Simulation summary

## amorphous In-Zn mixed oxide with a molar In-to-Zn ratio of 5:1, In atom (neighbours O at 2.05, 2.06, 2.15, 2.15 and 2.24 Å; nearest metal In at 3.20 Å; 2.44 Å from the defect) at an O vacancy (charge +2; the missing O was bonded to 2 In and 2 Zn; nearest metals Zn at 2.3 Å, In at 2.4 Å, In at 2.4 Å, Zn at 2.7 Å and In at 3.8 Å)
HSE06 ΔSCF on r²SCAN geometries results
remark: not checked against measurements; a learned potential made the glass; without the cell's charged background, about 0.2 eV higher per unit of positive charge
In 3d XPS binding energy shift vs. the mean over In atoms in the defect-free film: 0.47 eV

## amorphous In-Ga-Zn-O (In:Ga:Zn = 3:1:1), In atom (neighbours O at 2.05, 2.12, 2.14, 2.17, 2.23 and 2.63 Å; nearest metal In at 3.13 Å; 2.89 Å from the defect) at interstitial H (charge +1; as a hydroxyl; nearest metals In at 2.3 Å, In at 2.6 Å, In at 2.7 Å, In at 2.9 Å and In at 3.3 Å)
LAK ΔSCF on r²SCAN geometries results
remark: not checked against measurements; a learned potential made the glass; includes a lasting rearrangement of the glass; without the cell's charged background, about 0.2 eV higher per unit of positive charge
In 3d XPS binding energy shift vs. the mean over In atoms in the defect-free film: -0.40 eV